[LAK on r²SCAN geometries] amorphous gallium zinc oxide with an atomic Ga:Zn ratio of 2:1, O atom (bonded to 2 Ga and 1 Zn; 2.68 Å from the defect) at an O vacancy with two H 3.4 and 5.8 Å away (charge +2; as one H on metal and a hydroxyl; the missing O was bonded to 2 Ga and 1 Zn; the metals nearest to the vacant site are Ga at 1.7 Å, Ga at 2.0 Å, Zn at 2.2 Å, Ga at 3.3 Å and Zn at 3.4 Å) (remark: such values missed their lab check; a learned potential made the glass; includes a lasting rearrangement of the glass): NQCC C_Q for ¹⁷O = -4.69 MHz
[HSE06 on r²SCAN geometries] amorphous gallium zinc oxide with an atomic Ga:Zn ratio of 1:5, O atom (bonded to 1 Ga and 3 Zn; to 1 Ga and 2 Zn without the defect; 3.11 Å from the defect) at interstitial H (charge -1; as a hydroxyl; nearest metals Zn at 2.3 Å, Zn at 2.4 Å, Zn at 2.6 Å, Ga at 2.6 Å and Zn at 2.6 Å) (remark: such values missed their lab check; a learned potential made the glass; metals trap two of the electrons, and in HSE06 such forms are almost never as stable as charge +1; includes a lasting rearrangement of the glass): NQCC C_Q for ¹⁷O = -2.20 MHz
[DFT (r2SCAN)] amorphous In-Ga-Zn oxide (In:Ga:Zn = 1:4:1), O atom (bonded to 2 Ga and 1 Zn; to 2 Ga and 2 Zn without the defect; 3.10 Å from the defect) at an O vacancy (charge 0; the missing O was bonded to 1 In, 1 Ga and 1 Zn; nearest metals In at 2.3 Å, Zn at 2.3 Å, Ga at 2.6 Å, Ga at 2.6 Å and Zn at 3.2 Å) (remark: such values missed their lab check; a learned potential made the glass; it may ionize in a larger cell; includes a lasting rearrangement of the glass): NQCC C_Q for ¹⁷O = 5.88 MHz, electric-field-gradient (EFG) asymmetry η = 0.13
[HSE06 on r²SCAN geometries] a-InGaZnO (In:Ga:Zn = 10:1:1), O atom (bonded to 3 In and 1 Zn at 2.03 to 2.37 Å), pristine, quenched model 5 (remark: such values missed their lab check; a learned potential made the glass): NQCC C_Q for ¹⁷O = 2.55 MHz
[DFT (r2SCAN)] amorphous gallium zinc oxide with an atomic Ga:Zn ratio of 1:2, O atom (bonded to 2 Ga and 1 Zn at 1.83 to 2.00 Å) (the lower in coupling of 2 such), pristine, quenched model 4 (remark: such values missed their lab check; a learned potential made the glass): NQCC C_Q for ¹⁷O = 4.34 MHz, electric-field-gradient (EFG) asymmetry η = 0.73
[DFT (r2SCAN)] amorphous indium gallium oxide with an atomic In:Ga ratio of 1:1, O atom (bonded to 2 In and 1 Ga; 3.48 Å from the defect) at an O vacancy (charge 0; the missing O was bonded to 1 In and 2 Ga; nearest metals Ga at 1.5 Å, In at 1.6 Å, Ga at 2.6 Å, Ga at 3.3 Å and In at 3.4 Å) (remark: such values missed their lab check; a learned potential made the glass): NQCC C_Q for ¹⁷O = 6.40 MHz, electric-field-gradient (EFG) asymmetry η = 0.54
[DFT (r2SCAN)] amorphous indium gallium oxide with an atomic In:Ga ratio of 2:1, O atom (bonded to 1 In and 2 Ga; 2.75 Å from the defect) at an O vacancy holding one H (charge +1; as H on metal; the missing O was bonded to 1 In and 2 Ga; nearest metals Ga at 1.8 Å, Ga at 2.0 Å, In at 2.6 Å, In at 3.3 Å and In at 3.3 Å) (remark: such values missed their lab check; a learned potential made the glass): NQCC C_Q for ¹⁷O = 5.39 MHz, electric-field-gradient (EFG) asymmetry η = 0.40
[DFT (r2SCAN)] amorphous indium gallium oxide with an atomic In:Ga ratio of 1:2, O atom (bonded to 3 Ga; 2.71 Å from the defect) at an O vacancy (charge 0; the missing O was bonded to 2 In and 2 Ga; nearest metals In at 1.8 Å, Ga at 2.1 Å, Ga at 2.1 Å, In at 2.6 Å and Ga at 3.3 Å) (remark: such values missed their lab check; a learned potential made the glass): NQCC C_Q for ¹⁷O = 6.51 MHz, electric-field-gradient (EFG) asymmetry η = 0.24
[LAK on r²SCAN geometries] amorphous indium zinc oxide with an atomic In:Zn ratio of 1:2, O atom (bonded to 1 In and 3 Zn; 3.54 Å from the defect) at interstitial H (charge -1; as a hydroxyl; nearest metals Zn at 2.5 Å, Zn at 2.7 Å, In at 2.8 Å, Zn at 2.8 Å and In at 3.1 Å) (remark: such values missed their lab check; a learned potential made the glass; it may ionize in a larger cell; metals trap two of the electrons, and in HSE06 such forms are almost never as stable as charge +1; includes a lasting rearrangement of the glass): NQCC C_Q for ¹⁷O = -1.52 MHz
[HSE06 on r²SCAN geometries] InGaZnO4 (amorphous), O atom (bonded to 2 In and 2 Zn; 2.61 Å from the defect) at an O vacancy with one H 2.4 Å away (charge -1; as H on metal; the missing O was bonded to 3 In and 1 Ga; the metals nearest to the vacant site are Ga at 1.4 Å, In at 1.9 Å, In at 2.1 Å, In at 2.5 Å and Ga at 3.4 Å) (remark: such values missed their lab check; a learned potential made the glass; it may ionize in a larger cell; metals trap two of the electrons, and in HSE06 such forms are almost never as stable as charge +1): NQCC C_Q for ¹⁷O = 4.19 MHz
[DFT (r2SCAN)] a-InGaZnO (In:Ga:Zn = 1:3:2), O atom (bonded to 2 Ga and 1 Zn; 3.86 Å from the defect) at an O vacancy (charge 0; the missing O was bonded to 2 Ga and 1 Zn; nearest metals Ga at 1.7 Å, Ga at 1.7 Å, Zn at 2.8 Å, Ga at 3.2 Å and Ga at 3.3 Å) (remark: such values missed their lab check; a learned potential made the glass): NQCC C_Q for ¹⁷O = 4.04 MHz, electric-field-gradient (EFG) asymmetry η = 0.32
[DFT (r2SCAN)] amorphous indium gallium oxide with an atomic In:Ga ratio of 1:5, O atom (bonded to 3 Ga; 2.71 Å from the defect) at an O vacancy (charge +2; the missing O was bonded to 4 Ga; nearest metals Ga at 2.2 Å, Ga at 2.3 Å, Ga at 3.1 Å, Ga at 3.1 Å and Ga at 3.1 Å) (remark: such values missed their lab check; a learned potential made the glass; includes a lasting rearrangement of the glass): NQCC C_Q for ¹⁷O = 4.69 MHz, electric-field-gradient (EFG) asymmetry η = 0.89
[LAK on r²SCAN geometries] a-InGaZnO (In:Ga:Zn = 3:2:1), O atom (bonded to 3 In and 1 Zn; 3.88 Å from the defect) at interstitial H (charge +1; as a hydroxyl; nearest metals Ga at 2.5 Å, In at 2.6 Å, Ga at 2.6 Å, In at 2.7 Å and In at 2.8 Å) (remark: such values missed their lab check; a learned potential made the glass): NQCC C_Q for ¹⁷O = 2.48 MHz
[LAK on r²SCAN geometries] a-InGaZnO (In:Ga:Zn = 2:1:3), O atom (bonded to 2 In and 1 Zn; 2.67 Å from the defect) at interstitial H (charge +1; as a hydroxyl; nearest metals Zn at 2.4 Å, In at 2.5 Å, Zn at 2.7 Å, In at 2.7 Å and Ga at 3.0 Å) (remark: such values missed their lab check; a learned potential made the glass; includes a lasting rearrangement of the glass): NQCC C_Q for ¹⁷O = 4.54 MHz
[LAK on r²SCAN geometries] amorphous indium zinc oxide with an atomic In:Zn ratio of 2:1, O atom (bonded to 2 In and 1 Zn; 3.35 Å from the defect) at interstitial H (charge -1; as a hydroxyl; nearest metals In at 2.4 Å, In at 2.5 Å, Zn at 2.6 Å, In at 2.7 Å and In at 2.8 Å) (remark: such values missed their lab check; a learned potential made the glass; it may ionize in a larger cell; metals trap two of the electrons, and in HSE06 such forms are almost never as stable as charge +1; includes a lasting rearrangement of the glass; the sign means little, as η is near 1): NQCC C_Q for ¹⁷O = -4.00 MHz
[DFT (r2SCAN)] amorphous indium zinc oxide with an atomic In:Zn ratio of 5:1, O atom (bonded to 2 In and 2 Zn; 3.49 Å from the defect) at interstitial H (charge +1; as a hydroxyl; nearest metals Zn at 2.3 Å, Zn at 2.3 Å, In at 2.5 Å, In at 2.6 Å and In at 2.7 Å) (remark: such values missed their lab check; a learned potential made the glass): NQCC C_Q for ¹⁷O = 3.82 MHz, electric-field-gradient (EFG) asymmetry η = 0.15
[DFT (r2SCAN)] amorphous In-Ga-Zn oxide (In:Ga:Zn = 2:3:1), O atom (bonded to 1 In, 1 Ga and 1 Zn at 1.86 to 2.11 Å), defect-free, quenched sample 7 (remark: such values missed their lab check; a learned potential made the glass): NQCC C_Q for ¹⁷O = 5.27 MHz, electric-field-gradient (EFG) asymmetry η = 0.77
[LAK on r²SCAN geometries] a-InGaZnO (In:Ga:Zn = 1:1:2), O atom (bonded to 1 In, 1 Ga and 2 Zn; 3.87 Å from the defect) at an O vacancy (charge +2; the missing O was bonded to 4 In; nearest metals In at 2.3 Å, In at 2.4 Å, In at 2.4 Å, Zn at 2.8 Å and In at 3.3 Å) (remark: such values missed their lab check; a learned potential made the glass; includes a lasting rearrangement of the glass): NQCC C_Q for ¹⁷O = 2.83 MHz
[DFT (r2SCAN)] amorphous In-Ga oxide (In:Ga = 3:1), O atom (bonded to 4 In; 3.97 Å from the defect) at interstitial H (charge +1; as a hydroxyl; nearest metals Ga at 2.5 Å, In at 2.5 Å, Ga at 2.7 Å, In at 2.7 Å and Ga at 3.0 Å) (remark: such values missed their lab check; a learned potential made the glass; includes a lasting rearrangement of the glass): NQCC C_Q for ¹⁷O = 2.37 MHz, electric-field-gradient (EFG) asymmetry η = 0.39
[HSE06 on r²SCAN geometries] Ga2O3 (amorphous), O atom (bonded to 3 Ga; to 4 Ga without the defect; 2.36 Å from the defect) at interstitial H (charge -1; as a hydroxyl; nearest metals Ga at 2.3 Å, Ga at 2.3 Å, Ga at 2.4 Å, Ga at 2.5 Å and Ga at 2.9 Å) (remark: such values missed their lab check; a learned potential made the glass; metals trap two of the electrons; includes a lasting rearrangement of the glass): NQCC C_Q for ¹⁷O = 4.42 MHz
[HSE06 on r²SCAN geometries] amorphous In-Zn oxide (In:Zn = 1:5), O atom (bonded to 2 In and 2 Zn; 3.66 Å from the defect) at interstitial H (charge +1; as a hydroxyl; nearest metals Zn at 2.3 Å, Zn at 2.4 Å, Zn at 2.8 Å, Zn at 2.8 Å and Zn at 2.8 Å) (remark: such values missed their lab check; a learned potential made the glass): NQCC C_Q for ¹⁷O = -1.98 MHz
[HSE06 on r²SCAN geometries] a-InGaZnO (In:Ga:Zn = 1:3:6), O atom (bonded to 1 Ga and 3 Zn at 1.83 to 2.06 Å), pristine, quenched model 7 (remark: such values missed their lab check; a learned potential made the glass): NQCC C_Q for ¹⁷O = 2.94 MHz
[LAK on r²SCAN geometries] a-InGaZnO (In:Ga:Zn = 1:2:1), O atom (bonded to 2 Ga and 1 Zn; 3.58 Å from the defect) at interstitial H (charge +1; as a hydroxyl; nearest metals Zn at 2.3 Å, In at 2.4 Å, Ga at 2.6 Å, In at 2.6 Å and Ga at 2.8 Å) (remark: such values missed their lab check; a learned potential made the glass): NQCC C_Q for ¹⁷O = 5.56 MHz
[HSE06 on r²SCAN geometries] amorphous gallium zinc oxide with an atomic Ga:Zn ratio of 1:1, O atom (bonded to 1 Ga and 3 Zn; 3.98 Å from the defect) at an O vacancy (charge 0; the missing O was bonded to 1 Ga and 2 Zn; nearest metals Ga at 1.5 Å, Zn at 1.8 Å, Zn at 2.1 Å, Ga at 2.8 Å and Ga at 3.3 Å) (remark: such values missed their lab check; a learned potential made the glass): NQCC C_Q for ¹⁷O = 2.40 MHz